DFT results

Compound; Space group; System; Functional; Remark; Result
IrPTe; P21/c; -; r2SCAN meta-GGA; -; "transverse speed of sound in a polycrystal 3.121 km/s; elastic Debye temperature 383.9 K"
RhBaTeO₆; P312; -; WC; -; magnetic moment 0.11 μB per atom
monoclinic benzene (C6H6); P21/c; at 2 GPa; r²SCAN+D3(BJ); -; electron effective mass 1.14 electron masses
RuMnScGe₂; I-4m2; -; MACE-MPA-0 (machine-learned potential); -; volume 16.6 Å³ per atom
GaNi₅P; P4/mmm; -; SCAN+rVV10; -; density of states within about 0.2 eV of the Fermi level 0.171 states/eV per atom
BiNO₂F₆; Cmmm; -; HSE06+D3; -; "lattice constant b 6.966 Å; lattice constant c 5.777 Å; density 4.150 g/cm³; mean distance to the nearest neighbour 1.732 Å"
GaAlIn₂Se₆; R3m; +1.5% [11-20] uniaxial strain; r²SCAN+D3(BJ); -; "lattice constant a 3.918 Å; lattice constant c 57.15 Å; density 5.196 g/cm³; mean distance to the nearest neighbour 2.487 Å; shortest distance from Ga to its first shell of neighbours 2.342 Å; longest distance from Ga to its first shell of neighbours 2.501 Å"
WVGe₄; C2/m; (100) biaxial strain, ε = -2.4%; PET-MAD-S 1.6 (machine-learned potential); -; "energy relative to the unstrained cell 18.84 meV/atom; mean in-plane stress, positive in tension -9.016 GPa"
MgBa₅; Cmmm; -; r2SCAN meta-GGA; -; "transverse speed of sound in a polycrystal 1.364 km/s; elastic Debye temperature 117.8 K"
ZnPdCoCa₂; Imm2; at the lattice parameters of Ca₂IrPdZn; vdW-DF2; -; magnetic moment 0.04 μB per atom
Ni3Cd; Pmm2; -; DFT (PBEsol); -; formation energy 0.16 eV per atom
Ca₄N₂ClI; R-3m; -; PET-OMat-S+D3(BJ) (machine-learned potential); -; bulk modulus 58 GPa
MgPt4Ni2Pd2; Imm2; -; HSE06 hybrid DFT; -; volume 14.6 Å³ per atom
Mn2AlAu; P4/mmm; on the lattice of Mn2AlZn; v2-sregTM; -; magnetic moment 1.32 μB per atom
KCuMnCl6; P312; -; DFT (PBEsol); "doubtful; without LO-TO splitting"; highest zone-center phonon 299 cm⁻¹
In₂Ir₃Sc₂; R3m; -; MACE-MPA-0 (machine-learned potential); -; bulk modulus 126 GPa
ZnCd₃SSe₃; P3m1; -0.75% [1-100] uniaxial strain; OFR2; -; theoretical band gap 0.69 eV
Hg₄Mg₃STe₆; R3m; -; r2SCAN meta-GGA; -; formation energy -0.58 eV per atom
strontium nitride chloride; R-3m; at the lattice parameters of Ca₂NCl; DFT (PBEsol); -; theoretical smallest direct gap 1.206 eV
ZrO3; Cmcm; at 4.5 GPa; r²SCAN+D3(BJ); -; theoretical smallest direct gap 3.715 eV
CaBa₂S₃; P-3m1; -; OFR2; -; formation energy -2.26 eV per atom
Ni₂PdPtFe₄; Cmmm; P = 5 GPa; DFT-LDA; -; volume 11.4 Å³ per atom
potassium zirconium fluoride; P-62m; -; r2SCAN meta-GGA; -; "shear modulus (Hill average) 28.17 GPa; Young's modulus (Hill average) 72.90 GPa; elastic constant C11 98.26 GPa; elastic constant C12 45.92 GPa; elastic constant C13 25.96 GPa"
Al₄Ni₃Co; Pmmm; (100) biaxial strain, ε = +1%; DFT (PBEsol); -; volume 11.7 Å³ per atom